- Mn3Mg8O11 in R-3m, no. 166: r2SCAN+U rms displacement along one axis at 298 K (Mg) 0.066 Å, rms displacement along one axis at 298 K (Mn) 0.070 Å, rms displacement along one axis at 298 K (O) 0.067 Å